Simulation summary

Sn<sub>2</sub>HfGeAs<sub>4</sub> [Cm]
functional: LDA+SOC
remark: doubtful: it includes the strain energy of another functional's geometry
energy of formation: 0.05 eV/atom